Computed values

With a mean-field microkinetic model on rev-vdW-DF2 (worse than guessing on published processes), we obtain for the CoSi film grown by thermal ALD from successive Co₂(CO)₈, Si₂Cl₆ and H₂ exposures, in that order, on Co/Si-terminated CoSi(100) (doses: 10 Pa for 2 s then 100 Pa for 10 s then 100 Pa for 10 s, with 5 s purges) (remark: this model missed its lab check; growth from the precursor alone may be false; the model has no sink for the precursor's carbon, so any that stays limits growth; self-limited growth, off the film's composition, with solid SiO2 favoured) a net growth per cycle (GPC) of Co at 100 °C of 1.9 atoms/nm² and a net growth per cycle (GPC) of Si at 100 °C of 0.0077 atoms/nm².
Calculations on thermal ALD of CoSi2 on Si-terminated CoSi2(111) from Co(EtCp)2, then SiH2Cl2 (doses: 10 Pa for 2 s then 100 Pa for 10 s, with 5 s purges) with a mean-field microkinetic model on rev-vdW-DF2 (worse than guessing on published processes) (remark: this model missed its lab check; growth from the precursor alone may be false; the model has no sink for the precursor's carbon, so any that stays limits growth; no growth of CoSi2, with solid SiC favoured; that may be false, as this functional puts deposition too far uphill) yield a net growth per cycle (GPC) of Co at 100 °C of 0.00 atoms/nm² and a net growth per cycle (GPC) of Si at 100 °C of 0.00 atoms/nm².